The (010) surface plane of RbCaBrI₂ (P2₁/m) (t_film = 4.6 Å) was studied in HISS (remark: doubtful: it includes the strain energy of another functional's geometry), where its surface energy equals 0.1 J/m².